Computed values

With PBEsol, we obtain for Hf5NbRu6 in Immm, No. 71 an incompressibility of 219 GPa.
With PBEsol, we obtain for Sc_{Ti} (next to 1 Ge, 6 Ni and 4 Si) in Ti4Ni4GeSi3 in Pm, No. 6 (x_Sc = 25%) a unit-cell edge length a of 6.186 Å, a length of lattice vector b of 3.691 Å, a cell length c of 7.035 Å, an average nearest-neighbor distance at the 11-coordinate dopant site of 2.757 Å and a relative variation of the volume per atom of 3.075 %.
With PBEsol, we obtain for Hf3V2W4 in Immm, No. 71 a cell volume per atom of 17 A^3/atom.
Calculations on v_{Mg}[0] in MgSc2RuC in P4/mmm, No. 123 (30-atom simulation cell) with r2SCAN yield a density of states within about 0.4 eV of the Fermi energy of 0.390 states/eV per atom.
With r2SCAN+rVV10, we obtain for v_{As}[0] (site 2 of 2) in YScAs2O8 in I-4m2, No. 119 (36-atom supercell, elemental reference states) a ΔE_f of 9.2 eV.
Calculations on Ta2Mo5C3N4 in P-6m2, No. 187 with PET-MAD-S 1.6 (machine-learned potential) yield an incompressibility of 260 GPa.
Calculations on Co2Te2ClBr in Pmm2 with LDA yield a calculated energy gap of 0.0 eV.
Calculations on v_{Ir}[0] in CaLaIr in Pnma, No. 62 (24-atom simulation cell) with HSE06 yield a density of states within about 0.4 eV of the Fermi energy of 0.539 states/eV per atom.
Calculations on a neutral Al vacancy in NbRu3Al2 in P4/mmm (24-atom cell) with PBEsol yield a density of states within about 0.4 eV of the Fermi energy of 0.627 states/eV per atom.
Calculations on F_{i}[0] in Cs4TlBi3 in Pmm2, No. 25 (32-atom simulation cell) with r2SCAN yield a density of states within about 0.4 eV of the Fermi energy of 0.392 states/eV per atom.
With HSE06, we obtain for the (110) surface plane of Y3ScIn4 in P4/mmm, No. 123 (thickness t = 5.1 Å) (remark: doubtful: it includes the strain energy of another functional's geometry) a surface energy per unit area of 1.0 J m-2.
With r2SCAN, we obtain for the (010) surface of K2AgVS4 in Fddd (16.1 Å film) an ionization potential of 5.0 eV.
With HSEsol, we obtain for the (100) surface plane of Ti2CoIn in C2/m, No. 12 (thickness t = 12.3 Å) a work function of 3.0 eV.
Calculations on Hf3Zr3MnSn2 in P31m, No. 157 with r2SCAN yield a density of states within about 0.4 eV of the Fermi energy of 0.934 states/eV per atom.
With HISS, we obtain for the (100) surface plane of Ni5Ge in C2/m, No. 12 (thickness t = 11.0 Å) (remark: doubtful: the run may have ended in a false, metastable or unconverged electronic or spin state) a density of states within about 0.2 eV of the Fermi energy of 0.226 states/eV per atom, a spin polarisation of the electronic states near the Fermi level of -1.43 % and a maximum local spin moment of 0.946 Bohr magnetons.
With r2SCAN, we obtain for the (001) surface plane of FeSi-type PtAl (thickness t = 4.9 Å) a surface energy per unit area of 1.5 J m-2.
With r2SCAN, we obtain for Cs_{K} in KBrF4 in I4/mcm, No. 140 (site fraction 1/4) an energy of substitution of 0.2 eV.
With MS-B86bl, we obtain for the (11-20) surface plane of In3AlSb4 in P3m1, No. 156 (thickness t = 4.5 Å) an ionization potential of 5.1 eV.
With LDA, we obtain for Mg15Rh3CuHg2 in C2/m, No. 12 (remark: doubtful: it includes the strain energy of another functional's geometry) an excess enthalpy over a mechanical mixture of P4/mmm Mg5RhCu and P4/mmm Mg5RhHg of 2.085 meV atom⁻¹.
Calculations on Cs2NbSBr5 in I4mm, No. 107 with HSE06 yield a calculated widest gap in the density of states around E_F of 2.407 eV and a calculated ε(lowest unoccupied) − ε(highest occupied) of 2.407 eV.
With TASK, we obtain for the (11-20) surface of RbTlI2 in R3m (12.3 Å film) an ionization potential of 5.4 eV.
With r2SCAN, we obtain for a thin (100)-oriented layer of BaPtGa3 (approximately 11 Å thick) a work function of 3.5 eV.
With r2SCAN, we obtain for Y6PdNi in Pmc2_1, No. 26 a calculated ε(lowest unoccupied) − ε(highest occupied) of 0.000 eV.
With HSE06, we obtain for N substituting for O (4-fold site) in MgCu2O3 in Pmmn (1 in 24) a density of states within about 0.4 eV of the Fermi energy of 0.192 states/eV per atom.